DFT results

DFT (PBEsol) gives the (0 1 0) surface plane of LaYFe2CGe2 [Cm] (6.0 Å thin film) an E_vac − E_F of 3.83 eV.